DFT results

HISS+SOC predicts that the AuSnInSe3 (010) surface (No. 63) (13.9 Å film) has an ionization potential of 5.51 eV. DFT-PBEsol predicts that the AlSiP3 (001) surface (No. 62) (6.1 Å film) has an ionization potential of 5.17 eV. When bulk SnSe (Pnma) is measured, the smallest direct gap is 1.3 eV (bulk). MS1 predicts that the rock-salt tin(II) selenide (001) surface (No. 225) (14.9 Å film) (remark: doubtful: the gap is so narrow that the bands may be crossed or inverted) has a computed smallest direct gap of 0.100 eV. PET-OMat-S (machine-learned potential) gives a substitutional Rb impurity at the Sr site in Sr2CaO3 (No. 164) (1 in 8) a substitution energy of 4.62 eV. DFT-r2SCAN predicts that the NbNiAs (001) surface (No. 62) (10.8 Å film) has a work function of 4.04 eV. DFT-PBEsol predicts that the (100) surface of BaNi2Ga2 (I4/mmm) (4.2 Å film) (remark: doubtful) has a density of states within about 0.2 eV of the Fermi level of 0.726 states/eV per atom. DFT-HSE06 gives the BaCaAs2 (11-20) surface (No. 187) (14.2 Å film) a computed smallest direct gap of 0.506 eV. DFT (LDA) predicts that the (100) surface of CoNiSi2 (P21) (4.4 Å film) has a density of states within about 0.2 eV of the Fermi level of 0.531 states/eV per atom. PET-MAD-S 1.6 (machine-learned potential) predicts that a substitutional Pb impurity at the Ga site (site 2 of 2) in Sc9Ga3O2 (No. 164) (1 in 6) has a substitution energy of 0.42 eV. DFT-r2SCAN predicts that the (10-10) surface of Mo3Co3Al2 (R32) (6.0 Å film) has a density of states within about 0.2 eV of the Fermi level of 1.065 states/eV per atom. DFT-HSE06 predicts that a substitutional vanadium impurity at the Nb site (next to 6 Mo, 6 Nb and 2 W) in Nb5W2Mo5 (No. 12) (1 in 15) has a density of states within about 0.4 eV of the Fermi level of 0.502 states/eV per atom. r²SCAN+SOC predicts that the CuIrS2 (11-20) surface (No. 166) (3.6 Å film) has a surface energy of 0.90 J/m². DFT-r2SCAN gives Au3CuIn2Sn6 (P-3m1) a volume of 24.3 Å³ per atom. DFT-r2SCAN predicts that the ScFe6Ge6 (10-11) surface (No. 191) (7.5 Å film) (remark: not the ground state) has a net moment of 1.18 μB per atom. DFT-PBEsol gives La8N2P4BiSb (Amm2) a volume of 27.8 Å³ per atom. MACE-MPA-0 (machine-learned potential) predicts that the (001) surface of GeO2 (C2/m) (10.6 Å film) has a surface energy of 0.56 J/m².